{"formula": "(101)-oriented alpha-cristobalite SiO2 with 4.9 Q3 Si-OH surface sites per nm²", "case": "band of the symmetric C-H stretch of CH2 bonded to two C (mixed with the C-H stretch of CH2 bonded to two C; one mode per cell) at the reacting site after the step O-H* + Ir(MeCp)(chd) → O-Ir(chd)* + MeCpH (chd = 1,3-cyclohexadiene), 1.6 nm² supercell", "xc": "GGA-PBEsol", "remark": "not checked against measurements; the product may have lower forms", "integrated IR absorption intensity per cell, polarised along the surface normal [km/mol]": 1.5}